crystal	symmetry	method	result
La₃AlSe₂ (lanthanum aluminum selenide)	Immm, orthorhombic	r²SCAN+rVV10	elastic constant C11 98.8 GPa; elastic constant C12 15.3 GPa; elastic constant C13 66.8 GPa; elastic constant C22 148 GPa; elastic constant C23 17.7 GPa; elastic constant C33 108 GPa
La3P2Se	Immm	r²SCAN+rVV10	zz component of the P electric-field-gradient tensor in its principal axis system 0.53 ×10²¹ V/m²; EFG asymmetry parameter η at the P site 0.59; zz component of the Se electric-field-gradient tensor in its principal axis system -1.88 ×10²¹ V/m²; EFG asymmetry parameter η at the Se site 0.42
C₁₄H₉Cu₂N₅S₂	P-1, triclinic	r²SCAN+rVV10	elastic constant C24 -4.1 GPa; elastic constant C25 0.1 GPa; elastic constant C26 -4.5 GPa; elastic constant C34 -5.7 GPa; elastic constant C35 -7.3 GPa; elastic constant C36 5.3 GPa
cubic double perovskite Cs₂AgCrBr₆	-	r²SCAN+U+rVV10	shortest Cr–Br bond length 2.54 Å; shortest Ag–Br bond length 2.80 Å; shortest Cs–Br bond length 3.78 Å
Na₃Li₃ZnF₈ (sodium lithium zinc fluoride)	R-3m, rhombohedral	DFT-r2SCAN	shortest Zn–F bond length 2.02 Å; shortest Li–F bond length 2.08 Å; shortest Na–F bond length 2.26 Å
Cs₈Bi₂Te (cesium bismuth telluride)	Immm, orthorhombic	DFT-HSE06	computed minimum direct band gap 1.10 eV; computed band gap with SOC 0.52 eV; computed minimum direct band gap with spin-orbit coupling 0.76 eV
K2LiSbO4	I-4	DFT-r2SCAN	shortest Sb–O bond length 1.89 Å; shortest Li–O bond length 1.99 Å; shortest K–O bond length 2.64 Å
Sr₂PdO₄ (strontium palladium oxide)	Pbam, orthorhombic	DFT-r2SCAN	DOS effective mass md* of the conduction band 6.5 m0; electron effective density of states (Nc) at 300 K 4.2e+20 cm⁻³; energy separation between the two lowest conduction bands 0.00 eV; effective mass of holes 2.1 m0; density of states effective mass of holes 2.2 m0; valence-band effective DOS at 300 K 8.1e+19 cm⁻³
Zr₂TiAgN (zirconium titanium silver nitride)	P4/mmm, tetragonal	DFT-r2SCAN	bulk modulus 158 GPa
K₈SnSb₄ (potassium tin antimonide)	Fd-3m, cubic	r²SCAN+rVV10	shortest Sn–Sb bond length 2.90 Å; shortest K–Sn bond length 3.51 Å; shortest K–Sb bond length 3.61 Å
RbSbB₂O₆	Pmn2₁, orthorhombic	DFT-r2SCAN	zz component of the Rb electric-field-gradient tensor in its principal axis system 2.41 ×10²¹ V/m²; EFG asymmetry parameter η at the Rb site 0.33; magnitude of the Rb quadrupole coupling constant 7.77 MHz; highest Rb NQR frequency 3.95 MHz; zz component of the Sb electric-field-gradient tensor in its principal axis system -6.17 ×10²¹ V/m²; EFG asymmetry parameter η at the Sb site 0.45
HfCoNiZn intermetallic	F-43m, cubic	DFT-r2SCAN	R(450 nm) 43 %; R(550 nm) 55 %; R(633 nm) 53 %; R(650 nm) 53 %